Simulation summary

Calculations on Ce1 Cl2 H1 in No. 194 with r²SCAN+rVV10 yield an electrons per atom (filled shells, Ce 5d) of 1.7, an electrons per atom (filled shells, Ce 4f) of 1.2, a band centre from the valence band top (filled shells, Ce 4f) of -0.35 eV, an electrons per atom (filled shells, H 1s) of 1.1, a band centre from the valence band top (filled shells, H 1s) of -3.39 eV and an electrons per atom (filled shells, Cl 3p) of 5.3.
Calculations on F8 K1 Na2 Sn1 in No. 10 with r²SCAN yield an electrons per atom (filled shells, F 2p) of 5.6 and a band centre from the valence band top (filled shells, F 2p) of -1.12 eV.
Calculations on Ir1 Ni1 O4 in No. 13 with r²SCAN+U yield an electrons per atom (filled shells, Ni 3d) of 8.1, a band centre from the valence band top (filled shells, Ni 3d) of -3.29 eV, an electrons per atom (filled shells, Ir 5d) of 6.2, a band centre from the valence band top (filled shells, Ir 5d) of -4.95 eV, an electrons per atom (filled shells, O 2p) of 4.9 and a band centre from the valence band top (filled shells, O 2p) of -4.07 eV.
With r²SCAN+rVV10, we obtain for C7H12AlBCl6N2 in P21 an electrons per atom (filled shells, B 2p) of 1.5, a band centre from the valence band top (filled shells, B 2p) of -4.69 eV, an electrons per atom (filled shells, C 2p) of 2.9, a band centre from the valence band top (filled shells, C 2p) of -4.79 eV, an electrons per atom (filled shells, Cl 3p) of 5.4 and a band centre from the valence band top (filled shells, Cl 3p) of -2.14 eV.
Calculations on Gd5 Sb3 in No. 193 with r²SCAN+rVV10 yield an electrons per atom (filled shells, Sb 5p) of 3.7 and a band centre from the Fermi level (filled shells, Sb 5p) of -3.24 eV.
Calculations on Ag1 Au1 Cu1 Zn2 in No. 63 with r²SCAN yield an electrons per atom (filled shells, Cu 3d) of 9.8, a band centre from the Fermi level (filled shells, Cu 3d) of -2.91 eV, an electrons per atom (filled shells, Ag 4d) of 9.9, a band centre from the Fermi level (filled shells, Ag 4d) of -5.31 eV, an electrons per atom (filled shells, Au 5d) of 9.8 and a band centre from the Fermi level (filled shells, Au 5d) of -5.29 eV.
Calculations on MnPd3Zn2 in P4/mmm with r²SCAN yield an electrons per atom (filled shells, Mn 3d) of 5.4, a band centre from the Fermi level (filled shells, Mn 3d) of -3.67 eV, an electrons per atom (filled shells, Pd 4d) of 9.5, a band centre from the Fermi level (filled shells, Pd 4d) of -3.53 eV, an electrons per atom (filled shells, Zn 3d) of 10 and a band centre from the Fermi level (filled shells, Zn 3d) of -7.64 eV.
With r²SCAN+rVV10, we obtain for Cl4 In1 Tl1 in No. 141 an electrons per atom (filled shells, Cl 3p) of 5.4 and a band centre from the valence band top (filled shells, Cl 3p) of -1.53 eV.
Calculations on In1 Ni9 Si2 in No. 123 with r²SCAN yield an electrons per atom (filled shells, Ni 3d) of 8.9, a band centre from the Fermi level (filled shells, Ni 3d) of -1.99 eV, an electrons per atom (filled shells, In 5s) of 1.3, a band centre from the Fermi level (filled shells, In 5s) of -6.67 eV, an electrons per atom (filled shells, In 5p) of 2.4 and a band centre from the Fermi level (filled shells, In 5p) of -4.15 eV.
With r²SCAN, we obtain for Al3 Hf3 Pd2 Rh1 in No. 189 an electrons per atom (filled shells, Hf 5d) of 2.9, a band centre from the Fermi level (filled shells, Hf 5d) of -2.55 eV, an electrons per atom (filled shells, Rh 4d) of 8.4, a band centre from the Fermi level (filled shells, Rh 4d) of -3.04 eV, an electrons per atom (filled shells, Pd 4d) of 9.1 and a band centre from the Fermi level (filled shells, Pd 4d) of -4.22 eV.
Calculations on Co3 La2 Sn5 in No. 72 with r²SCAN yield an electrons per atom (filled shells, Sn 5s) of 1.4, a band centre from the Fermi level (filled shells, Sn 5s) of -7.58 eV, an electrons per atom (filled shells, Sn 5p) of 2.8 and a band centre from the Fermi level (filled shells, Sn 5p) of -2.94 eV.
With r²SCAN, we obtain for Ag2 Al3 Y3 in No. 63 an electrons per atom (filled shells, Y 4d) of 2.0, a band centre from the Fermi level (filled shells, Y 4d) of -1.77 eV, an electrons per atom (filled shells, Ag 4d) of 9.7, a band centre from the Fermi level (filled shells, Ag 4d) of -5.41 eV, an electrons per atom (filled shells, Al 3p) of 2.6 and a band centre from the Fermi level (filled shells, Al 3p) of -1.97 eV.